First-principles data

DFT-r2SCAN gives KPuO2(CO3) [P63/mmc] a shear modulus μ of 29.0 GPa, an E-modulus of 70.0 GPa, a lateral contraction ratio ν of 0.21, a ρ of 5.58 g/cm^3, an inverse volume compressibility of 27.9 GPa and a universal anisotropic index of 2.3.